Formula & Case & Functional & Mo kinetic energy perpendicular to the surface at 14.89 fs [eV] & Mo kinetic energy perpendicular to the surface at 28.43 fs [eV] & Mo kinetic energy perpendicular to the surface at 47.36 fs [eV] & Mo kinetic energy perpendicular to the surface at 69.83 fs [eV] & Mo kinetic energy perpendicular to the surface at 92.15 fs [eV] & Mo kinetic energy perpendicular to the surface at 124.73 fs [eV] \\
\hline
bare Mo(211) slab & recoil ejection of Mo from the surface, single trajectory, 7.444 eV recoil of the topmost Mo atom along the outward surface normal, 8 Mo–Mo bonds to the substrate, cell area 0.97 nm², T = 0 K & r2SCAN molecular dynamics & 6.09 & 4.67 & 3.34 & 2.32 & 1.65 & 1.06 \\